c-BN, beryllium atom occupying a boron lattice site complexed with a vacant nitrogen site, S = 1/2 center, net charge +1, symmetry ~C3v; r2SCAN on HSE06 geometries; net spin magnetization summed over all B sites 0.69 electrons; net spin magnetization summed over all Be sites 0.11 electrons; net spin magnetization summed over all N sites 0.20 electrons